DFT results

| Compound | Space group | Case | Functional | Remark | Result | measured |
|---|---|---|---|---|---|---|
| orthorhombic Cu<sub>5</sub>NiPt<sub>2</sub> | Pmmm | neutral vacant Cu site (site 3 of 4), 32 atoms per supercell, pure elements as reference | HSE06 | doubtful: it includes the strain energy of another functional's geometry | energy of formation 1.3 eV | - |
| orthorhombic N<sub>3</sub>Sc<sub>2</sub>Y | Pmmn | Al replacing Sc (site 1 of 2), substitution level 1/8 | PBEsol | - | substitution energy E<sub>sub</sub> 2.5 eV | - |
| In2Sn | C2/m | (100) surface, 10.0 Å film | LDA | doubtful: it includes the strain energy of another functional's geometry | surface energy σ 0.5 J m-2 | - |
| Ge2Si5C | Cm | (010) surface, 9.2 Å film | SOGGA | doubtful: the gap is so narrow that the bands may be crossed or inverted | calculated electronic band gap 0.1 eV | - |
| hexagonal Ta<sub>2</sub>Zr | P6<sub>3</sub>/mmc | - | EAM (force field) | without LO-TO splitting | maximum zone-center phonon frequency (no LO-TO splitting) 204 cm^-1 | - |
| LaY2Li2Ag | I4mm | - | r2SCAN | - | calculated electronic band gap 0.0 eV | - |
| tetragonal CoPt<sub>4</sub> | I4/mmm | - | r2SCAN | - | a-axis length 2.725 Å; unit-cell parameter c 19.57 Å | - |
| (100)-oriented orthorhombic AsBiCa<sub>2</sub>Cd surface | Cmc2<sub>1</sub> | 8.9 Å thick | r2SCAN | - | surface energy σ 0.7 J m-2 | - |
| rhombohedral perovskite lanthanum orthochromite | - | - | r2SCAN | - | calculated largest eigenvalue gap in the neighborhood of the Fermi level 2.412 eV; calculated E<sub>LUMO</sub> − E<sub>HOMO</sub> 2.412 eV | LaCrO3 (orthorhombic, Pnma): optical gap 3.4 eV (optical measurement) |
| trigonal Al<sub>3</sub>IrPd<sub>2</sub>Y<sub>3</sub> | P31m | Pt replacing Pd, substitution level 1/6 | r2SCAN+SOC | - | DOS within ~0.4 eV of E<sub>F</sub> 0.639 states/eV per atom | - |
| Pd3Sb2 | Ibam | - | MACE-MPA-0 (machine-learned potential) | - | lowest Γ-point phonon frequency excluding acoustic modes (imaginary reported as negative) 58.07 cm^-1 | - |
| (101)-oriented tetragonal FeMo<sub>4</sub>Nb<sub>5</sub> surface | P4/mmm | 9.3 Å thick | PBEsol | - | surface energy σ 3.2 J m-2 | - |
| tetragonal InNb | I4/mmm | Tl replacing In, substitution level 1/12 | HSE06 | doubtful: the cells may differ in a second way, such as a distortion that only some of them made, so their differences needn't come from the stated change | substitution energy E<sub>sub</sub> 0.4 eV | - |
| Au2Ag7Ga2 | C2/m | (110) surface, 4.6 Å film | HSE06 | doubtful | E<sub>vac</sub> − E<sub>F</sub> 4.2 eV | - |
| (010)-oriented orthorhombic BeTe<sub>2</sub>Zn surface | Pmc2<sub>1</sub> | 14.3 Å thick | HSE06 | - | electron affinity (EA) 2.9 eV | - |
| monoclinic Ge<sub>2</sub>NiSr<sub>2</sub> | C2/m | neutral vacant Ni site, 30 atoms per supercell, pure elements as reference | PET-OMat-S (machine-learned potential) | - | energy of formation 1.1 eV | - |
| (110)-oriented monoclinic Pb<sub>3</sub>SeSn<sub>3</sub>Te<sub>5</sub> surface | P2/m | 11.6 Å thick | mBEEF | - | valence band maximum below the vacuum level 4.6 eV | - |
| tetragonal GaPdRh | I4mm | - | HSE06 | - | DOS within ~0.4 eV of E<sub>F</sub> 0.410 states/eV per atom | - |
| tetragonal BrCs<sub>2</sub>HfI<sub>5</sub> | I4mm | Cl replacing Br, substitution level 1/4 | r2SCAN | - | a-axis length 8.324 Å; unit-cell parameter c 11.54 Å; mean nearest-neighbor distance d<sub>NN</sub> of the dopant site 2.409 Å; volume change per atom -0.134 % | - |
| (110)-oriented tetragonal Fe<sub>4</sub>MnV<sub>5</sub> surface | P4/mmm | 8.0 Å thick | r2SCAN | doubtful | total magnetic moment per atom 0.2 μB per atom | - |
| (0001)-oriented trigonal diterbium trioxide surface | P-3m1 | 5.8 Å thick | PBEsol | - | E<sub>vac</sub> − E<sub>F</sub> 3.7 eV | Tb2O3 (Ia-3): work function 2.1 eV (apparent, from Richardson plot, thermionic emission) |
| (010)-oriented triclinic Nb<sub>3</sub>TaTi<sub>2</sub> surface | P-1 | 10.7 Å thick | SOGGA | - | E<sub>vac</sub> − E<sub>F</sub> 3.7 eV | - |
| PdAl3 | Pnma | (100) surface, 10.1 Å film | HSE06 | - | calculated electronic band gap 0.0 eV | - |
| hexagonal CaCo<sub>6</sub>Sb<sub>4</sub> | P-6m2 | Pb replacing Sb (9-fold site), substitution level 1/12 | r2SCAN-L | - | DOS within ~0.4 eV of E<sub>F</sub> 0.706 states/eV per atom; spin polarization near the Fermi level -12.60 % | - |